Calculated properties

Cl diffusion in bulk fcc Cu was studied in DFT-r2SCAN (remark: this method missed its lab check), where its energy of the substitutional Cl above the most stable state of Cl there equals 0.00 eV and its energy of the pair of substitutional Cl and a vacancy on Cu sites above the most stable state of Cl there equals 0.28 eV.